Computed values

When the gas-phase reaction SnMe3(NMe2) → SnMe3 + NMe2 is calculated with a collision-limit estimate on CCSD(T)//PBE0-D3(BJ) (remark: not checked against measurements), the log10(k∞,max/s⁻¹) at 200 °C is -10.9, the log10(k∞,max/s⁻¹) at 300 °C is -5.6 and the log10(k∞,max/s⁻¹) at 400 °C is -2.0.
We ran r2SCAN+rVV10 on a bilayer of MoSSe (Se-Mo-S from the bottom) on WSe2 midway between AbA BcB and AbA CaC stacking (sites lettered from the bottom, anions in capitals, strained to a common lattice) (remark: not checked against measurements) and found that its relative energy with respect to AbA BcB stacking is 14.13 meV per unit cell, its vertical separation between the closest atomic planes of neighboring layers is 3.398 angstrom and its out-of-plane potential difference (top minus bottom, in vacuum) is -757.1 mV.
When the gas-phase dissociative electron attachment e⁻ + V(OiPr)2 → V(OiPr) + OiPr⁻ is calculated with r2SCAN-D4//ωB97X-D3(BJ) (remark: not checked against measurements), the E<sub>th</sub> (thermochemical, 0 K) is 3.03 eV.
When a doubly H-occupied O vacancy in amorphous indium gallium zinc oxide (In:Ga:Zn = 5:1:3) (site-averaged) is calculated with HISS + transition-state theory with r2SCAN prefactors (remark: a learned potential made the glass; not checked against measurements; a larger cell would probably lower r2SCAN's barrier at most sites), the log10 rate constant (s⁻¹) for the lowest-barrier conversion of two metal-bound H into one metal-bound H and a hydroxyl, q = 0, T = 100 °C is -6.2, the log10 rate constant (s⁻¹) for the lowest-barrier conversion of two metal-bound H into one metal-bound H and a hydroxyl, q = 0, T = 250 °C is -0.7 and the log10 rate constant (s⁻¹) for the lowest-barrier conversion of two metal-bound H into one metal-bound H and a hydroxyl, q = 0, T = 400 °C is 2.4.